Calculated properties

PBEsol on HSE06 geometries gives a pair made of an As-for-Si substitution and a vanadium-for-Si substitution in 4H-SiC (4H polytype, charge +1, spin 1/2, on the hexagonal site of Si and the quasi-cubic site of Si, about Cs symmetry, nucleus: V with 4 C at 1.94 to 2.02 Å, part of the defect and with the most spin) (remark: not checked against measurements) a vanadium-51 quadrupolar coupling C_Q of 6.05 MHz.